Simulation summary

r2SCAN+rVV10 gives Cu2O2(SeO4) (space group C2/c) a computed band gap of 0.36 eV.
r2SCAN+DMFT at 600 K with a fixed double counting, paramagnetic gives Zr2NbGe2 (space group P4/mbm) a paramagnet's gap by DMFT of 0.0 eV, a mass enhancement by DMFT of 1.06, an electronic heat capacity coefficient γ by DMFT, per formula unit of 4.4 mJ/(mol K²), a largest instantaneous local moment along one axis by DMFT of 1.73 μB and a paramagnet's largest lasting local moment along one axis by DMFT of 0.11 μB.
r2SCAN+U predicts that CoIrO3 (space group P6_3/mmc) has a volume of 11.0 Å³/atom.
r²SCAN gives BaMn3Se4 (space group P3_121) a net moment of 0.00 μB/atom.
r²SCAN predicts that CsRb2In6 (space group I4/mmm) has a density of 4.37 g/cm³, an energy above competing phases of 53 meV/atom, a cohesive energy of 2.07 eV/atom and a states at Fermi level of 0.08 per eV per atom.
r2SCAN+rVV10 predicts that AgSbTe (001) (space group P2/c) has a surface energy of 0.38 J/m2.
r²SCAN predicts that Li3Nb3Mo4B20 (space group Imm2) has an energy of formation of -0.57 eV/atom.
r2SCAN+rVV10 predicts that LaRuF7 (space group P21/c) (remark: the magnetic order is undecided) has a largest atomic moment of 1.16 μB, a magnetisation of 0.00 T and a lead of parallel spins over the best other order of 0.0 meV per magnetic atom.
rev-vdW-DF2 gives GaAlTeSe2 (space group Cc) a volume of 27.0 Å³/atom.
r²SCAN predicts that Ca5ZnO6 (space group C2/m) has a density of 3.83 g/cm³, an energy above competing phases of 58 meV/atom and a cohesive energy of 5.31 eV/atom.
r2SCANh gives NiFeHTeO6 (space group P21) a computed least direct gap of 2.31 eV, a density of 5.72 g/cm³ and an energy above competing phases of 41 meV/atom.
a fit to the RPA's screening (on r2SCAN's bands) gives Li8TiP4 (space group P4_2mc) an inverse range of the screening of 1.17 Å⁻¹.